Computed values

Q: What does r2SCAN give for an extra Br atom at the dangling bond of a Si atom bound to three C atoms near the interface of SiO$_2$ on the (0001) and (000-1) faces of 4H-SiC (0.8 Å deep in 4H-SiC, interface 1, Si-face (0001) 4H-SiC/SiO$_2$) (remark: one site in one model; shallow levels aren't counted; a lower structure may be missing; its depth differs with its charge)?
A: The q (stable for all E$_F$ in the 4H-SiC gap) is 0.00 e.